Simulation summary

HSE06 ΔSCF on r²SCAN+rVV10 geometries predicts that a C atom (in C5H9O2; bonded to H and 2 C) of reacted acetylacetone (enol) (turned into C5H9O2 (with H from the slab, on Si)) on α-cristobalite-phase SiO₂(101) with 4.9 surface Si-H species per nm² (adsorption density 0.61 nm⁻²) (remark: not checked against measurements; other products may be lower) has a ΔEB(C 1s) relative to gas-phase acacH (C bonded to H and 2 C) of -0.94 eV. HSE06 ΔSCF on r²SCAN+rVV10 geometries predicts that a C atom (bonded to H, 2 C and Mg; one of 3 alike) of intact adsorbed MgCp2 on HfO₂(-111) (monoclinic, clean surface) (adsorption density 0.76 nm⁻²) (remark: not checked against measurements; partly dissociated, with a bond stretched by over 18%) has a carbon 1s core-electron binding energy shift (ΔCEBE) relative to the C site bonded to H, 2 C and Mg in a free magnesocene molecule of -0.69 eV. HSE06 ΔSCF on r²SCAN geometries gives C incorporated on the O sublattice adjacent to Ti incorporated on the Zr sublattice in baddeleyite (zirconium(IV) oxide) (charge +2, on the O site with 3 Zr at 2.05 to 2.16 Å, atom: C with 2 O at 1.47 to 1.49 Å, 1 Ti at 1.98 Å and 2 Zr at 2.43 to 2.79 Å, part of the defect) (remark: such values missed their lab check) a C 1s core-level shift with respect to the carbon interstitial in the +4 charge state of -6.61 eV. HSE06 ΔSCF on r²SCAN+rVV10 geometries predicts that a C atom (bonded to 2 C and N) of intact adsorbed aniline on bare, unpassivated amorphous Al₂O₃ (adsorption density 0.90 nm⁻²) (remark: not checked against measurements; one small patch, and a learned potential made the glass) has a C 1s binding energy shift vs. C bound to N and 2 C in gaseous aniline of 0.82 eV.